DFT results

compound, symmetry, case, functional, remark, result
silicon (111) surface with one OH bonded to every outermost atom, -, "O atom (in ClMoO2; bonded to Mo; accepting an H bond from O; one of 2 alike) of the adsorbed product of the step O-H* + MoO2Cl2 → O-MoO2Cl* + HCl, at a coverage of 0.87/nm²", r²SCAN+rVV10, an idealized termination; the product may have lower forms, d_O-Mo 1.69 angstrom; H···acceptor distance of the hydrogen bond accepted from O 1.90 angstrom; height above the topmost non-hydrogen atom of the adsorbate-free surface 1.8 angstrom
a-InGaZnO4, -, "O atom (bonded to 2 In and 1 Ga; 3.54 Å from the defect) at an O vacancy (charge 0; the missing O was bonded to 3 In and 1 Zn; nearest metals In at 1.7 Å, Zn at 1.7 Å, In at 2.3 Å, In at 2.6 Å and Ga at 3.6 Å)", LAK on r²SCAN geometries, such values missed their lab check; a learned potential made the glass, NQCC C_Q for ¹⁷O 5.67 MHz
h-BN, P6_3/mmc, "O on the N site, at the measured lattice, charge 0, spin 1/2, about Cs symmetry, nucleus: N with 3 B at 1.44 Å, 3.16 Å from the atom with the most spin", HSE06, -, ¹⁴N HFC principal value A_ii (lowest in magnitude) 9.12 MHz; intermediate-magnitude principal value of the ¹⁴N hyperfine tensor 9.12 MHz; A(¹⁴N) principal value (largest in magnitude) 13.8 MHz; core contribution to A_iso(¹⁴N) -1.17 MHz
unsupported (101) nanosheet comprising 5 cationic layers of t-HfO2 (P42/nmc), -, "indexing cell 3.6 Å × 3.6 Å × 5.2 Å, HCl uptake of 3 per 45 Å² per side", r²SCAN+rVV10, not checked against measurements; it may have no barrier to the lower form; only metastable, mean cation–chlorine bond length for 1-fold coordinated surface chlorine 2.49 angstrom; average Bader charge of surface Cl bonded to 1 cation -0.65 e; average Bader charge q of non-cation-bound ClH at the surface -0.04 e; ⟨M–O⟩ bond length of 3-coordinated surface O atoms 2.11 angstrom; average net atomic charge (Bader) of surface oxygen with 3 cation neighbors -1.31 e; ⟨M–O⟩ bond length of 4-coordinated surface O atoms 2.24 angstrom
bare Cu(111) slab, -, "reaction C2F3O2* → C2F3O* + O* at a full inhibitor layer of CF3COOH (bound by CF3COOH → C2O2F3* + ½ H2; 6.1 per nm²), 1.48 nm² supercell", optB88-vdW//r²SCAN+rVV10, r2SCAN+rVV10 missed its lab check on layers' densities and losses; other bonds change too, E_a 2.33 eV
Si at the Σ11 (113)[1-10] symmetric tilt grain boundary in fcc Al, -, "substituting for Al, 1.08 solute atoms per nm²", r2SCAN, -, "shortest Si–Al interatomic distance 2.61 angstrom; segregation-induced normal expansion of the grain boundary, relative to the undecorated boundary -0.02 angstrom"
nickel substituting for silicon at the Σ3 (111)[1-10] symmetric tilt grain boundary in fluorite NiSi2, -, "substituting on the most compressed Si site, one antisite atom per 0.88 nm²", r2SCAN, not checked against measurements, E_seg vs. substitutional solute in bulk NiSi2 (E_seg < 0: segregation favored) 1.56 eV
the reaction HCl* → Cl* + H* on Mo(110) precovered with 8.0 Cl per nm², -, 1.12 nm² cell, harmonic transition-state theory on RPBE//rev-vdW-DF2, "the layer rearranges into a higher form than its reference, and a lower one may exist; any barrier to entering the layer is left out; the saddle is mainly another motion than the bond's breaking", log10 of the unblocked reaction probability per gas-surface encounter at 300 °C (no blocking by the layer) -10.0
gas-phase reaction [VH4]2 → 2 VH4, -, -, a collision-limit estimate on ωB97M-V//PBE0-D3(BJ), "not checked against measurements; unsure, as CCSD(T) disagrees; a species has a lower, rearranged form", "upper-bound log10 k(p→∞) at 200 °C, with k in s⁻¹ -8.0; upper-bound log10 k(p→∞) at 300 °C, with k in s⁻¹ -3.5; upper-bound log10 k(p→∞) at 400 °C, with k in s⁻¹ -0.4"
an isolated pair of neutral Ga and Sb atoms, -, "lowest electronic state found, spin-unrestricted", scalar-relativistic r²SCAN, -, ⟨S²⟩(R = 0.7 Å) 2.00; ⟨S²⟩(R = 0.8 Å) 0.00; ⟨S²⟩(R = 0.9 Å) 0.00; ⟨S²⟩(R = 1 Å) 0.00; ⟨S²⟩(R = 1.1 Å) 0.00; ⟨S²⟩(R = 1.2 Å) 0.00
Y on Te's site in free-standing monolayer 2H-MoTe2, -, -, HSE06, not checked against measurements, formation energy when neutral (from hcp Y and solid Te) 0.97 eV
rutile-phase TiO2 with 1 substitutional Hf on the Ti sublattice per 8-formula-unit supercell, -, "(110) film clamped to the lattice of IrO2, space group Imm2", PBEsol, not checked against measurements; functionals give different space groups; for one orientation of the dopants, strain energy E_strain relative to the zero-stress cell 115.5 meV per formula unit; in-plane stress (σ_xx + σ_yy)/2 (tensile positive) 2.9 GPa; in-plane misfit strain from the basal lattice constant (tensile positive) -3.42 %; film in-plane strain set through cell parameter c (positive in tension) 5.98 %
bare anatase TiO2(101), -, "ordered monolayer of the alcohol C8H18O (R-OH → RO* + H*, R = octyl, H* on a surface anion), 3.45 molecules per nm², 2 per cell", rev-vdW-DF2, "this kind of calculation missed its lab check; such tilts were far too large; protons moved, so the layer isn't quite the equation's product", average angle between the molecular tails and the surface normal 52.5 degrees
Ni at the Σ3 (111)[1-10] symmetric tilt grain boundary in bcc W, -, "interstitial, 2.87 solute atoms per nm²", r²SCAN + Landauer transport, this method missed its lab check on pure metals' clean boundaries; may not be converged, segregation-induced change in GB specific resistance -0.42 fΩ m²; specific resistance 1.05 fΩ m²; R̄ 47.0 %; G/A (Landauer) 0.4477 ×10¹⁵ S/m²
reaction Ir(hfac)(CO)2* → Ir(hfac)(CO)* + CO* on Ir(111), -, hfac: hexafluoroacetylacetonate, RPBE//rev-vdW-DF2, -, activation energy (E_a) relative to the adsorbed reactant state 0.22 eV; TS energy vs. gas-phase reactant 0.15 eV
α-cristobalite SiO2(101) with 4.9 single Si-OH groups per nm², -, "reaction O-H* + Si(nPr)(OMe)3 → O-Si(OMe)3* + C3H8 (first ligand exchange), 1.63 nm² surface cell", r²SCAN+rVV10, not checked against measurements, "ΔE_ads before reaction (negative if bound) -1.16 eV; reaction energy ΔE, separated reactants → separated products -1.97 eV; energy of reaction from isolated reactants to isolated products, at the best site identified -2.12 eV; energy of the adsorbed products relative to the separated reactants, before desorption -2.11 eV; product desorption energy 0.13 eV"
monoclinic (P21/c) Hf0.5Zr0.5O2 with La on 6.25% of the cation sites and Ta on 6.25% of the cation sites, -, "clamped to the polar phase's (001) plane at -2% biaxial strain, in its own lowest orientation, one quasi-random Hf14Zr14La2Ta2O64 cell", r²SCAN+rVV10, -, average QTAIM atomic charge of La 2.13 e; average QTAIM atomic charge of Hf 2.71 e; average QTAIM atomic charge of Zr 2.68 e; average QTAIM atomic charge of Ta 3.03 e; average QTAIM atomic charge of O -1.34 e
the gas-phase dissociative ionization e⁻ + ZrFCl2 → ZrFCl⁺ + Cl + 2 e⁻, -, -, B2GP-PLYP-D3(BJ)//ωB97X-D3(BJ), not checked against measurements, reaction threshold energy from thermochemistry at 0 K 12.58 eV
gaseous MoOS2, -, name: oxodisulfidomolybdenum, ωB97M-V//ωB97X-D3(BJ), spin-contaminated, energy change of the cation on relaxation from the neutral geometry (with rearrangement) -1.18 eV
Al3Sc, Pm-3m, "L12 structure, in shear on (111) along [11-2], other stresses relaxed", r2SCAN, -, true shear stress at a shear strain of 1.4% 1.17 GPa; true shear stress at a shear strain of 3.5% 2.80 GPa; true shear stress at a shear strain of 7% 5.02 GPa; true shear stress at a shear strain of 10.5% 6.36 GPa; true shear stress at a shear strain of 14% 6.66 GPa; true shear stress at a shear strain of 17.5% 7.09 GPa
gas-phase dissociative ionization e⁻ + SnEtCl → SnEt⁺ + Cl + 2 e⁻, -, -, CCSD(T)//ωB97X-D3(BJ), not checked against measurements, reaction threshold energy from thermochemistry at 0 K 10.67 eV
gas-phase NH3 elimination from YCl3(NH3)⁻ yielding YCl3⁻, -, -, ωB97M-V//ωB97X-D3(BJ), not checked against measurements, E_diss at 0 K 0.52 eV
"Te:HfO2 in the non-polar Pbcn phase, 12.5% Te on cation sites", -, "zero pressure, one Hf28Te4O64 SQS", HSE06 on r²SCAN+rVV10 geometries, not checked against measurements, "HOMO energy relative to the polar Pca2_1 phase, anion-aligned -0.30 eV; ΔE_CBM vs polar Pca21 phase (anion alignment) -0.09 eV"
the reaction NiCp(NO)* → Ni(cyclo[CCHCHCHCH])(NO)* + H* on Ni/Si-terminated NiSi(111), -, -, rev-vdW-DF2, this method missed its lab check, activation energy (E_a) relative to the adsorbed reactant state 1.66 eV; TS energy vs. gas-phase reactant -1.11 eV
clean TiN(100) surface, -, "reaction MoOCl4 → MoOCl3* + Cl* at a full inhibitor layer of butylphosphonic acid (bound by BuPO3H2 → PC4H10O3* + ½ H2; 5.6 per nm²), 1.78 nm² supercell", optB88-vdW//r²SCAN+rVV10, "not checked against measurements; a surface atom is drawn up, over an unknown barrier; from a constrained structure, not a true saddle; its electronic state is in doubt; the adsorbed precursor is ionized, so this holds only at about one per cell", activation barrier relative to the adsorbed state 6.21 eV
GeCl3⁺ + NCO dissociation channel of isolated GeCl3(NCO)⁺, -, -, ωB97M-V//ωB97X-D3(BJ), not checked against measurements, E_diss at 0 K 1.34 eV
amorphous HfO2 between TaN(001) electrodes, -, "Ta atom (bonded to 5 N at 2.16 to 2.30 Å, 1 O at 2.20 Å and 2 Ta at 2.71 to 2.80 Å; in the electrode's outer plane) in a stack", r²SCAN ΔSCF, atoms' shifts narrowly missed their lab check; one small model of the interface, Fermi-referenced Ta 4f binding energy of the solid minus the vacuum-referenced value for TaF5 gas -11.89 eV; Ta 4f chemical shift from the mean binding energy in the electrode interior -0.13 eV
IrI(CO)⁺ + CO dissociation channel of isolated IrI(CO)2⁺, -, -, ωB97M-V//ωB97X-D3(BJ), not checked against measurements, E_diss at 0 K 2.09 eV
the gas-phase reaction Mo(iPr-amd)3 + NH3 → Mo(NH2)(iPr-amd)2 + HiPr-amd, -, "iPr-amd: N,N'-diisopropylacetamidinato", r²SCAN-D4//PBE0-D3(BJ), not checked against measurements; the saddle lies below the separated products; the barrier from the reactants' complex may be much higher, "enthalpy of activation at 298 K (one step, relative to separated reactants) 5.9 kJ mol⁻¹"
CH3N(CH3)CCH* fragmentation step giving N(CH3)2* + CHC* on a NiAl(110) slab with an Al/Ni mixed termination, -, -, RPBE//rev-vdW-DF2, not checked against measurements, energy of reaction with all species adsorbed separately 0.57 eV
Si30C10O55H30 model of organosilicate glass (SiCOH) with a methyl-to-silicon ratio of 1:3, -, "reaction Si-O + H2O → Si-OH + H-O of one molecule with one Si-O bond, for one representative 1.62 Å Si–O bond, attacked Si coordinated by 4 O, leaving O by 2 Si, Si–O–Si angle 132°", r²SCAN+rVV10, not checked against measurements; the glass is a bond-switching model, insertion energy of the intact molecule from the gas phase to a site beside the bond in the empty glass -0.48 eV
"molecular H2 trapped interstitially in an amorphous In/Ga/Zn oxide, In:Ga:Zn = 1:1:4", -, averaged over void-adjacent sites, HSE06 + transition-state theory with r²SCAN prefactors, a learned potential made the glass; not checked against measurements, "decimal logarithm of the lowest-barrier H2 hopping rate per second at 100 °C, charge 0 0.0; decimal logarithm of the lowest-barrier H2 hopping rate per second at 250 °C, charge 0 3.5; decimal logarithm of the lowest-barrier H2 hopping rate per second at 400 °C, charge 0 5.4"